splitting of surface-bound H<sub>2</sub>O<sub>2</sub> into surface-bound OOH and H on the iridium (111) surface already carrying 1.9 ethylcyclopentadienyl ligands per square nanometer, 1.61 nm² surface supercell
functional: harmonic transition-state theory on optB88-vdW//rev-vdW-DF2
remark: the same calculation in rev-vdW-DF2 missed its lab check on clean surfaces' barriers; any barrier to entering the layer is left out
base-10 logarithm of the reaction probability per incident gas molecule at 300 °C, if not blocked by the layer: 0.0

the first intermediate in the aqueous cleavage of the Ge-Ge bond of Ge(OH)-Ge at a corner of a ten-atom cage cut from germanium and capped with H, as on a (111) face (a cluster model of germanium) by water, 3 further explicit waters, in pure water, associative path; at this point: adduct
functional: ωB97M-V/SMD//B3LYP-D4
Ge(central)–Ge(leaving) Wiberg index: 0.93
intrinsic atomic orbital partial charge on the central germanium atom: 0.65 e
IAO partial charge of the leaving germanium atom: 0.14 e

amorphous In-Ga-O with In:Ga = 1:5, Ga atom (bonded to 4 O; 3.91 Å from the defect) at an O vacancy (charge 0; the missing O was bonded to 3 Ga; nearest metals Ga at 1.9 Å, Ga at 2.2 Å, Ga at 2.4 Å, Ga at 2.6 Å and Ga at 3.9 Å)
functional: HSE06 on r²SCAN geometries
remark: such values missed their lab check; a learned potential made the glass
⁷¹Ga quadrupole coupling constant (C_Q): 23.6 MHz

trigonal Cu<sub>2</sub>Al<sub>3</sub> [P-3m1, #164], disorder due to antisite defects, chemical long-range order 0.00 on a scale from 0 for random to 1 for ordered
functional: PBEsol
remark: the lattice partly rebuilt itself on relaxing; a cell changed shape, which a film might not allow; not fully relaxed
ρ: 4.72 g/cm³
relative volume difference from the pristine crystal with the same number of sites (uncertain by 0.5 percentage points or more): 0.7 %

C-type Y<sub>2</sub>O<sub>3</sub>, Zr<sub>Y</sub>-Al<sub>Y</sub>, ground-state configuration in each charge state
functional: HSE06
remark: the supercell may bias an open shell's anisotropy; not checked against measurements
lower bound over defect orientations of the formation energy change per unit tensile biaxial strain in the (001) plane, charge +2, Fermi level at VBM: 145 meV/%
maximum dE_f/dε over defect orientations for biaxial tensile strain in the (001) plane, q = +2, E<sub>F</sub> at the VBM: 190 meV/%
strain derivative of the defect formation energy for uniaxial stress along [110] (tensile strain positive), charge state +2, E<sub>F</sub> at the VBM, minimum over defect orientations: 44 meV/%
max. dE_f/dε over orientations (uniaxial stress ∥ [110], tensile ε > 0, q = +2, E<sub>F</sub> = E<sub>VBM</sub>): 88 meV/%

monoclinic ZrO<sub>2</sub> [P2<sub>1</sub>/c, #14], Sr<sub>Zr</sub>-Nb<sub>Zr</sub>, charge -2, spin 1/2, about C1 symmetry, nucleus: Zr with 7 O at 2.06 to 2.27 Å, 3.41 Å from the atom with the most spin
functional: HSE06
remark: not checked against measurements
quadrupolar coupling constant of ⁹¹Zr: -23.5 MHz
asymmetry parameter η: 0.10

Sn_Zn near the a-Al<sub>2</sub>O<sub>3</sub>/a-InGaZn<sub>4</sub>O<sub>7</sub> interface, z = 3.7 Å into a-InGaZn<sub>4</sub>O<sub>7</sub> (z = 0 at interface 2), bonding neighbors: 5 O
functional: r2SCAN
remark: one site in one model; shallow levels aren't counted
stable charge state across the a-InGaZn<sub>4</sub>O<sub>7</sub> band gap: 2 e

(0001) slab in vacuum with 10 cation layers cleaved from bulk wurtzite ZnO (space group P6_3mc), 2 by 2 cell, the positive face taking up 2 F⁻ and the negative face the same number of H⁺ for every 36 Å²
functional: one-shot HSE06 on r²SCAN+rVV10 orbitals and geometries
remark: not checked against measurements; sensitive to the arrangement of H; the k-mesh can miss a band edge
ionisation potential at the positive polar surface: 7.91 eV
IP on the negative side of the polarization: 5.43 eV
electron affinity E<sub>vac</sub> − E<sub>C</sub> on the side with positive bound polarization charge: 5.65 eV
electron affinity of the negative polar surface: 3.16 eV
calculated energy band gap (counting any surface states): 2.26 eV

Cr(CO)<sub>5</sub>⁻ formation from gaseous Cr(CO)<sub>5</sub>(OH<sub>2</sub>) by electron-induced dipolar dissociation with loss of H<sub>2</sub>O⁺
functional: B2GP-PLYP-D3(BJ)//ωB97X-D3(BJ)
remark: not checked against measurements; spin-contaminated
minimum energy thermochemically required for the reaction at 0 K: 11.56 eV

tetragonal SrTiO<sub>3</sub> [I4/mcm, #140], Re<sub>Ti</sub> defect, charge +2, spin 1/2, about C1 symmetry, nucleus: Re with 6 O at 1.84 to 1.96 Å, part of the defect and with the most spin
functional: DD-PBE0 on HSE06 geometries
remark: some of the distortion may be the host's own
spin density integrated over the atom's Voronoi cell: 0.628 electrons

amorphous HfO<sub>2</sub> with 6.7 F atoms/nm², surface Hf atom (bonded to 6 O, and to O of the adsorbate; 4.0 Å below the adsorbate-free surface's top heavy atom) beside intact adsorbed acetylacetone (enol), adsorption density 0.84 nm⁻²
functional: r²SCAN+rVV10
remark: one small patch, and a learned potential made the glass; the surface is metastable, as it has a lower form
d<sub>min</sub>(Hf–O): 2.00 angstrom
longest Hf–O bond length: 2.20 angstrom
hafnium–oxygen bond distance to the adsorbate: 2.80 angstrom

Si–F bond cleavage in Si(OH)<sub>3</sub>-F via acid hydrolysis with H<sub>3</sub>O⁺ in water, with 2 extra explicit water molecules and 1 M etchant, via an associative route
functional: ωB97M-V/SMD//B3LYP-D4
remark: this method missed its lab check; probably too high, as the hydronium must stay beside the bond
gas-phase electronic energy term in the Gibbs free energy barrier ΔG‡ at 25 °C: -8.7 kJ mol⁻¹
continuum solvation contribution to ΔG‡ at 25 °C: 54.8 kJ mol⁻¹
zero-point correction to the Gibbs free energy barrier at 25 °C: -3.6 kJ mol⁻¹
thermal correction to ΔH‡ at 25 °C (ZPE not included): 0.2 kJ mol⁻¹
entropy term (-TΔS) of the free energy barrier at 25 °C: 45.0 kJ mol⁻¹

orthorhombic MoN [Pnma, #62], scandium diffusing by the vacancy mechanism, on the Mo site, paired with a V_Mo, axes b < c < a, rich limits from the pure elements or spontaneous vacancy formation, competing phases ignored
functional: optB86b-vdW on r²SCAN geometries
remark: the same calculation in r2SCAN missed its lab check; the perfect host can distort, which makes this less sure; a structure wasn't relaxed in its final electronic state; diffusion in real samples may be far faster
Q with thermal equilibrium vacancies (Mo-rich limit): 3.80 eV
Q with thermal equilibrium vacancies (N-rich limit): 2.73 eV

isolated Cr adatom at the A-type step (square microfacet) of Ag(111)
functional: r²SCAN+rVV10
nearest-neighbour distance to Ag at the foot of the step: 2.74 angstrom
Bader partial charge at the base of the step: 0.56 e
absolute Hirshfeld spin magnetic moment at the base of the step: 4.56 μ_B

elementary step Si<sub>2</sub>Cl<sub>6</sub>* → 2 SiCl<sub>3</sub>* on a CoSi<sub>2</sub>(111) slab with Si termination and 1.8 PF<sub>3</sub>/nm² precoverage, 1.12 nm² surface supercell
functional: optB88-vdW//rev-vdW-DF2
remark: the same calculation in rev-vdW-DF2 missed its lab check on clean surfaces' barriers; a lower path, on which other bonds change too, may exist; only an estimate, as no saddle converged; the clean surface's value is doubtful
change in transition-state energy from the clean surface, with both energies relative to the gas: 0.29 eV

α-Ga<sub>2</sub>O<sub>3</sub>:Ge (R-3c) with Ge_Ga on 6.25% of Ga sites, 2.6×10²¹ cm⁻³, neutral dopants arranged periodically, fixed undoped r2SCAN cell, without spin-orbit interaction
functional: TASK on r²SCAN geometries
remark: not checked against measurements
zone-folding-corrected Fermi velocity ratio v<sub>F</sub>(doped)/v<sub>F</sub>(undoped band): 1
spectral weight of the unfolded band at the Fermi surface: 79 %
projection of the band onto Ge atoms at the Fermi surface: 18 %
site-projected band weight at the Fermi surface (replaced atom, before doping): 3.3 %

W interstitial in a-W<sub>50</sub>Si<sub>20</sub>N<sub>30</sub>, largest interstitial voids as initial sites, relaxed, arithmetic mean over sites
functional: PBEsol on r²SCAN geometries
remark: the same calculation in r2SCAN missed its lab check; a learned potential made the glass; an estimate, as the glass settled further at some sites; other atoms move most in some hops; single hops understate the barrier to diffusion
E<sub>sol</sub>(TS) of the lowest-barrier hop, ref. bulk W: 2.17 eV

Al4Sb3As [P-43m], Na on Al's site, an ordered alloy
functional: HSE06
remark: not converged with the cell's size; spin-orbit coupling matters here, and is left out
(0/-) charge transition level above the VBM: 0.28 eV
(0/-) charge transition level below the CBM: 1.15 eV

gaseous TiF, name: titanium monofluoride
functional: binary-encounter-Bethe (BEB) theory on G0W0 levels//ωB97X-D3(BJ)
remark: not checked against measurements
maximum total electron ionization cross section σ<sub>max</sub>: 6.03 Å²
electron energy E<sub>max</sub> at peak ionization cross section: 79 eV

diffusion of F along the (10-12)[1-210] symmetric tilt GB in hcp Ru
functional: PBEsol
remark: the same calculation in r2SCAN missed its lab check
Q along [1-210] (formation + migration): 1.04 eV
Q along [10-1-1] (formation + migration): 3.15 eV
activation energy in the easiest direction minus the bulk value: -0.88 eV
activation energy of the triple product sδD_gb minus that of bulk diffusion (easiest direction): -2.06 eV

shorted MIM capacitor with a wurtzite Al<sub>0.67</sub>Sc<sub>0.33</sub>N(0001) dielectric and Al(111) electrodes, 8 cation planes thick, ordered alloy with zigzag chains of the rarer cation, fcc Al strained to fit the film, abrupt single-domain model, polarized from bottom to top, with one N moved from the film's outermost layer into the electrode at the top interface, one per 55 Å², neutral cell
functional: PBEsol with a finer k-mesh on r²SCAN+rVV10 geometries
remark: not checked against measurements; an electrode reconstructed
reaction energy for nitrogen transfer from the film into the electrode: 2.47 eV

Ge(100)-(2×1), with one H on each dimer atom, band of the bend of GeH bonded to three Ge (4 modes per cell) at the reacting site before the step Ge-H* + HfCl4 → Ge-HfCl3* + HCl, 1.3 nm² cell
functional: rev-vdW-DF2
remark: not checked against measurements
out-of-plane IR intensity per cell: 0.6 km/mol

Ge dangling bond backed by Si_2Ge, with added F, in the interface region of SiO<sub>2</sub> on a strain-relaxed Si<sub>0.75</sub>Ge<sub>0.25</sub>(001) substrate, 0.9 Å deep in Si<sub>0.75</sub>Ge<sub>0.25</sub>, measured from interface 1
functional: HSE06
remark: one site in one model; one charge is only metastable; a lower structure may be missing; the passivant doesn't stay bonded at the defect; the defect moves or rebonds away from this site; this method missed its lab check
ε(0/-1) − E<sub>VBM</sub>, Si<sub>0.75</sub>Ge<sub>0.25</sub>: 1.73 eV
ε(0/-2) − E<sub>VBM</sub>, Si<sub>0.75</sub>Ge<sub>0.25</sub>: 1.54 eV
ε(-1/-2) − E<sub>VBM</sub>, Si<sub>0.75</sub>Ge<sub>0.25</sub>: 1.34 eV

SiH<sub>2</sub>Cl<sub>2</sub>* → SiH<sub>2</sub>Cl* + Cl* on Si-terminated C54-TiSi<sub>2</sub>(111) with preadsorbed CH<sub>3</sub>CH(CH<sub>3</sub>)O at 4.4 nm⁻², 1.36 nm² surface supercell
functional: r²SCAN+rVV10//rev-vdW-DF2
remark: the same calculation in rev-vdW-DF2 missed its lab check on clean surfaces' barriers; the layer has a lower arrangement that the search missed; the surface itself rearranges; counts from the reactant's rearranged layer; the top may be too high, as its layer is in a higher form than the reactant's; the search may have missed a lower arrangement of the layer; getting through the layer probably has a higher barrier; it binds differently on the clean surface; the clean surface's value is doubtful
change in transition-state energy from the clean surface, with both energies relative to the gas: 1.31 eV

aqueous reaction of HCl with the In-silicate model cluster [In(OH)<sub>3</sub>-OSi(OH)<sub>3</sub>]⁻ to break the In-O bond, 3 extra explicit H2O, [preassociated etchant] = 1 M, via initial coordination of the entering group to the metal
functional: ωB97M-V/C-PCM//B3LYP-D4
remark: this method missed its lab check; includes the metal's uptake of water; the metal may hold too few waters; forms with a further bridge, which can be much lower, were left out
ΔG of the reactant complex vs. separated reactants (25 °C): -79.2 kJ mol⁻¹
free energy of the second transition state (2 hydrogen transfers) with respect to the isolated reactants at 25 °C: -71.5 kJ mol⁻¹

gaseous Zr(tBu)(OMe)3, name: (tert-butyl)trimethoxozirconium
functional: binary-encounter-Bethe (BEB) theory on Hartree-Fock orbitals with an ωB97M-V threshold
remark: not checked against measurements
total ionization cross section at an incident electron energy of 8 eV: 0.0865 Å²
total ionization cross section at an incident electron energy of 10 eV: 0.570 Å²
total ionization cross section at an incident electron energy of 12 eV: 1.05 Å²
total ionization cross section at an incident electron energy of 15 eV: 3.35 Å²
total ionization cross section at an incident electron energy of 20 eV: 8.94 Å²
total ionization cross section at an incident electron energy of 30 eV: 17.8 Å²

trigonal Pt<sub>2</sub>Al<sub>3</sub> [P-3m1, #164], unsupported Ø 0.75 nm nanowire with [10-10] axial orientation, made, 20-atom Al<sub>12</sub>Pt<sub>8</sub> repeat unit
functional: r2SCAN
remark: partly reconstructed from the ideal cut; a lower structure may have been missed
smearing-broadened DOS(E<sub>F</sub>) for an in-gap Fermi level: 0.128 states/(eV atom)

alpha-quartz GeO<sub>2</sub> [P3<sub>1</sub>21, #152], P<sub>Ge</sub>-Hf<sub>Ge</sub>, charge 0, spin 1/2, about C1 symmetry, nucleus: O with 2 Ge at 1.73 to 1.79 Å, 1.79 Å from the atom with the most spin, the higher in isotropic coupling's size of 2 such
functional: r²SCAN on HSE06 geometries
remark: this charge is never the stable one; in a test radical the isotropic part was over 25% off the all-electron value
a<sub>iso</sub>(¹⁷O): -130 MHz
A<sub>dip</sub>(¹⁷O) (A∥ = A<sub>iso</sub> + 2A_dip): -11.3 MHz

fourth transition state in the aqueous cleavage of the Si-O bond of Si(NH2)2(OH)-OSiH3 (a cluster model of silicon oxynitride) by HO2⁻ (keeping its O-O bond), 3 further explicit waters, etchant at 1 mol/L, associative path; at this point: Si-O breaks
functional: B3LYP-D4/C-PCM
Si–O(leaving group) distance: 2.502 angstrom
imaginary frequency (absolute value): 129 cm^-1

amorphous Nb2O5, one Kr atom
functional: PBE0-D3(BJ) on r²SCAN+rVV10 geometries
remark: not checked against measurements; a learned potential made the glass; in some cells one of the path's saddles is unconfirmed, so the barrier may be too low, or the gas only turns or shifts at the saddle
overall permeation barrier along the optimal minimum-energy path (MEP) through the glass, referenced to the isolated gas species (5-cell median): 3.08 eV
median diffusion activation energy E<sub>D</sub> (5 cells, maximum along the most favourable pathway through the glass, measured from the most stable site): 2.56 eV

bare Ta(110) surface, ordered monolayer of the carboxylic acid C13H23F3O2 (R-COOH → RCOO* + ½ H2, R = 12,12,12-trifluorododecyl), coverage 3.72 molecules nm⁻², 2 per surface cell
functional: rev-vdW-DF2
remark: this kind of calculation missed its lab check; a carboxylate has bent over, and binds through its carbon too
height of the monolayer's topmost atom above that of the uncoated surface, excluding hydrogen atoms: 13.3 angstrom

amorphous In-Ga-Zn-O (In:Ga:Zn = 10:1:1), O atom (bonded to 4 In; 3.35 Å from the defect) at an O vacancy (charge +2; the missing O was bonded to 4 In; nearest metals In at 2.1 Å, In at 2.2 Å, In at 2.5 Å, In at 2.7 Å and In at 3.0 Å)
functional: r2SCAN
remark: such values missed their lab check; a learned potential made the glass; includes a lasting rearrangement of the glass
¹⁷O quadrupolar coupling constant C_Q: 2.01 MHz
electric field gradient asymmetry parameter: 0.45